Computed values

According to r2SCAN+rVV10, a (0 0 1)-oriented triclinic Cs₂Rb₂Te₃S₃ surface (#1) has a surface energy of 0.25 J/m2.